Computed values

a single Re adatom on Au(100) by r²SCAN+rVV10 => adatom–Au bond length (shortest) at the lowest-barrier diffusion transition state 2.57 Å, height above the topmost atom of the clean surface at the saddle point of the lowest-barrier hop 1.98 Å, Bader charge in the transition state (TS) of the easiest hop 0.51 e, abs(m$_s$) of the adatom from Hirshfeld partitioning, saddle point of the lowest-barrier hop 4.47 Bohr magnetons
4H-carborundum, complex formed by B at the Si position and O at the C position (B$_{Si}$–O$_{C}$), 4H polytype, charge +1, Cs symmetry, local vibrational mode: the highest of 2, mostly of atoms other than the defect's B and O, in a phonon gap by r2SCAN (remark: its lab check passed, but had no case like this) => harmonic vibrational frequency 700 cm^-1, harmonic LVM frequency for ¹⁰B instead of ¹¹B at the defect B site 701 cm^-1
rhombohedral dibismuth tritelluride [R-3m], Ar interstitial (Ar$_{i}$) by r²SCAN+rVV10 => nearest-neighbour Ar–Te distance, charge state 0 3.15 Å
SiH-elimination step cyclo[CH(SiH)CHCHCHCH]* → (Cp)* + SiH* on a Si/Ti-terminated C54-TiSi$_2$(131) slab (cell axes ordered a < b < c) by rev-vdW-DF2 => d(Si–C) at the transition state for the bond being cleaved 2.00 Å, abs(ν$_{imag}$) at the TS, rigid slab 9 cm^-1, Bader charge on the adsorbate in the transition state (net) -0.62 e, E$_{ZPE}$(TS) − E$_{ZPE}$(IS) -0.01 eV